We ran BEEF-vdW on SnZrTiC [P$\bar{6}$m2] and found that its atomic volume is 17 A^3/atom.
When Zn$_{3}$FeZr$_{2}$ [R$\bar{3}$m] is calculated with r2SCAN meta-GGA, the density of states within about 0.4 eV of the Fermi energy is 0.658 states/eV per atom and the largest local magnetic moment (spin contribution) is 2.593 Bohr magnetons.